Computed values

Compound, Space group, System, Functional, Remark, Top optical phonon [cm-1]
Pb2Cd2SSe3, R3m, -, PBEsol, without LO-TO splitting, 221
Sn3InO, Cmcm, -, MACE-MPA-0 (machine-learned potential), without LO-TO splitting, 227
H4MnBi3NS6, R3, -, PBEsol, without LO-TO splitting, 3194
Sc6Zn5Si, Cmmm, -, PET-MAD-S 1.6 (machine-learned potential), without LO-TO splitting, 294
FeRh4ZnPb2, P4/mmm, -, r²SCAN, without LO-TO splitting, 199
VCr5Sn2, P-4m2, -, MACE-MPA-0 (machine-learned potential), without LO-TO splitting, 220
Cs2GeI4, I4/mmm, -, PET-OMAD-S (machine-learned potential), without LO-TO splitting, 89
BaGe4O9, P321, +1.6% biaxial strain in the (11-20) plane, r²SCAN, without LO-TO splitting, 902